- amorphous oxide with a metal composition of In:Ga:Zn = 3:1:1, In atom (bonded to 5 O at 2.06 to 2.24 Å), quenched sample no. 5, free of defects: r²SCAN (remark: such values missed their lab check, which had only other elements; a learned potential made the glass) ¹¹⁵In quadrupolar coupling constant C_Q -173 MHz, electric field gradient asymmetry parameter 0.08